Simulation summary

Formula & Symmetry & Case & Method & Volume [Å³/atom] \\
\hline
hexagonal ordered YIn0.5Ga0.5O3 & P-6m2, No. 187 & -1% uniaxial strain along [11-20] & PBEsol & 13.1 \\